{"formula": "V₄NaO₈", "sg": "I4/m", "xc": "r²SCAN", "net magnetic moment [μB/atom]": 0.38}
{"formula": "MoBe₃₅O₃₆", "sg": "P3m1", "xc": "r²SCAN0", "net magnetic moment [μB/atom]": 0.00}
{"formula": "ScCu₁₆La₇O₃₂", "sg": "C2", "xc": "HSE06", "remark": "the magnetic order is undecided", "net magnetic moment [μB/atom]": 0.00}
{"formula": "MnF3", "sg": "C2/c", "xc": "r²SCAN+U", "net magnetic moment [μB/atom]": 1.00}